Calculated properties

PBEsol on HSE06 geometries run on zinc blende GaAs (F-43m), Os at the Ga position (Os_Ga), charge 0, spin 1/2, about C3v symmetry, nucleus: As with 1 Os at 2.38 Å and 3 Ga at 2.46 to 2.49 Å, 2.38 Å from the atom with the most spin, mean of 3 alike (remark: sensitive to the k-mesh; rough, as it's sensitive to the k-mesh; the isotropic part lacks core polarization; in a test radical the isotropic part was over 25% off the all-electron value) finished: Fermi contact hyperfine constant of ⁷⁵As = -4.92 MHz, ⁷⁵As anisotropic HFCC (A∥ − A_iso)/2 = -2.69 MHz